{"compound": "CuAu2Zn3", "space_group": "P4/mmm", "method": "WC", "density of states within about 0.2 eV of the Fermi level [states/eV per atom]": 0.241}
{"compound": "Sc8In2AlGa", "space_group": "Imm2", "method": "DFT-r2SCAN", "formation energy [eV per atom]": -0.47}